## CaRh48W15 (space group Fmm2, No. 42)
r2SCAN results
net spin moment: 0.0 μ_B/atom